compound	system	theory	remark	result
Ga-substituted Cu(111) (one host atom replaced in the top layer)	-	rev-vdW-DF2	-	height of Ga above the clean surface's top atoms 0.26 Å; displacement of Ga from the lattice site 0.26 Å; distance from Ga to the nearest Cu 2.57 Å; Bader charge of Ga 0.21 e; largest displacement of a host atom 0.02 Å
one Ga atom filling a single Si vacancy in the uppermost plane of the Co/Si-terminated CoSi (100) facet	-	rev-vdW-DF2	-	height of Ga above the clean surface's top atoms 0.21 Å; displacement of Ga from the lattice site 0.21 Å; distance from Ga to the nearest Co 2.42 Å; distance from Ga to the nearest Si 2.70 Å; Bader charge of Ga 0.25 e; largest displacement of a host atom 0.08 Å
Ga substituting for one Pd atom at a depth of 1.9 Å in Pd(100)	-	rev-vdW-DF2	-	height of Ga above the clean surface's top atoms -1.89 Å; displacement of Ga from the lattice site 0.04 Å; distance from Ga to the nearest Pd 2.69 Å; Bader charge of Ga 0.74 e; largest displacement of a host atom 0.03 Å
Ga_Mo in Mo$_3$Si(110) (Si-terminated, site depth 4.1 Å)	-	rev-vdW-DF2	-	height of Ga above the clean surface's top atoms -4.08 Å; displacement of Ga from the lattice site 0.03 Å; distance from Ga to the nearest Mo 2.46 Å; distance from Ga to the nearest Si 2.72 Å; Bader charge of Ga 0.11 e; largest displacement of a host atom 0.06 Å
Ga substituting for one W atom at a depth of 1.2 Å in Si-terminated tetragonal WSi$_2$(112)	structural relaxation displaces gallium from the site	rev-vdW-DF2	-	height of Ga above the clean surface's top atoms 0.77 Å; displacement of Ga from the lattice site 2.02 Å; distance from Ga to the nearest Si 2.55 Å; Bader charge of Ga 0.21 e; largest displacement of a host atom 1.04 Å
Ga substituting for one W atom at a depth of 3.1 Å in W(100)	-	rev-vdW-DF2	-	height of Ga above the clean surface's top atoms -3.11 Å; displacement of Ga from the lattice site 0.04 Å; distance from Ga to the nearest W 2.72 Å; Bader charge of Ga 0.01 e; largest displacement of a host atom 0.08 Å
Al-terminated γ-TiAl(110) with one Al atom replaced by Ga at a depth of 5.5 Å	indexing convention: 4 atoms per unit cell	rev-vdW-DF2	-	height of Ga above the clean surface's top atoms -5.55 Å; displacement of Ga from the lattice site 0.00 Å; distance from Ga to the nearest Al 2.81 Å; distance from Ga to the nearest Ti 2.82 Å; Bader charge of Ga -1.21 e; largest displacement of a host atom 0.01 Å
Ga in place of one Ru atom in the top plane of the Ru(10-10) surface	-	rev-vdW-DF2	-	height of Ga above the clean surface's top atoms 0.13 Å; displacement of Ga from the lattice site 0.13 Å; distance from Ga to the nearest Ru 2.65 Å; Bader charge of Ga 0.26 e; largest displacement of a host atom 0.06 Å
substitutional Ga at the Sc site 2.6 Å below the Al/Sc-terminated Al$_3$Sc(111) surface	-	rev-vdW-DF2	-	height of Ga above the clean surface's top atoms -2.35 Å; displacement of Ga from the lattice site 0.23 Å; distance from Ga to the nearest Al 2.85 Å; Bader charge of Ga -0.48 e; largest displacement of a host atom 0.06 Å
one gallium atom incorporated on the silicon sublattice in the outermost plane of the silicon-terminated (10-12) face of TaSi$_2$	-	rev-vdW-DF2	-	height of Ga above the clean surface's top atoms 0.19 Å; displacement of Ga from the lattice site 0.19 Å; distance from Ga to the nearest Si 2.60 Å; distance from Ga to the nearest Ta 2.75 Å; Bader charge of Ga -0.16 e; largest displacement of a host atom 0.05 Å
Si-terminated CoSi$_2$(111) slab with Ga substituted at one Si site 4.5 Å below the surface	-	rev-vdW-DF2	-	height of Ga above the clean surface's top atoms -4.51 Å; displacement of Ga from the lattice site 0.03 Å; distance from Ga to the nearest Co 2.37 Å; distance from Ga to the nearest Si 2.68 Å; Bader charge of Ga 0.42 e; largest displacement of a host atom 0.07 Å
substitutional Ga at the Co site 2.1 Å below the Al/Co-terminated CoAl(110) surface	-	rev-vdW-DF2	run without spin, though it may be magnetic; metastable, as a structure with a displaced host atom lies lower	height of Ga above the clean surface's top atoms -1.82 Å; displacement of Ga from the lattice site 0.32 Å; distance from Ga to the nearest Co 2.52 Å; distance from Ga to the nearest Al 2.56 Å; Bader charge of Ga -0.63 e; largest displacement of a host atom 0.39 Å
one Ga atom filling a single Ru vacancy in the uppermost plane of the Al/Ru-terminated RuAl (110) facet	-	rev-vdW-DF2	-	height of Ga above the clean surface's top atoms 0.32 Å; displacement of Ga from the lattice site 0.34 Å; distance from Ga to the nearest Al 2.70 Å; distance from Ga to the nearest Ru 2.86 Å; Bader charge of Ga -0.38 e; largest displacement of a host atom 0.16 Å
Si-terminated NiSi$_2$(111) slab with Ga substituted at one Si site 4.6 Å below the surface	-	rev-vdW-DF2	-	height of Ga above the clean surface's top atoms -4.60 Å; displacement of Ga from the lattice site 0.02 Å; distance from Ga to the nearest Ni 2.42 Å; distance from Ga to the nearest Si 2.71 Å; Bader charge of Ga 0.42 e; largest displacement of a host atom 0.08 Å
Ga in place of one Mo atom 0.7 Å below the stepped Mo(321) surface	-	rev-vdW-DF2	-	height of Ga above the clean surface's top atoms -0.46 Å; displacement of Ga from the lattice site 0.30 Å; distance from Ga to the nearest Mo 2.71 Å; Bader charge of Ga -0.17 e; largest displacement of a host atom 0.10 Å
Ga in place of one Zr atom 1.1 Å below the Si-terminated ZrSi2(021) surface	axes c < a < b, Ga relaxes off the site	rev-vdW-DF2	-	height of Ga above the clean surface's top atoms 0.09 Å; displacement of Ga from the lattice site 1.20 Å; distance from Ga to the nearest Si 2.48 Å; Bader charge of Ga 0.31 e; largest displacement of a host atom 0.24 Å
Ga substituting for one Ir atom at a depth of 3.8 Å in Ir(100)	-	rev-vdW-DF2	the real surface reconstructs, unlike this one	height of Ga above the clean surface's top atoms -3.78 Å; displacement of Ga from the lattice site 0.01 Å; distance from Ga to the nearest Ir 2.73 Å; Bader charge of Ga 0.79 e; largest displacement of a host atom 0.02 Å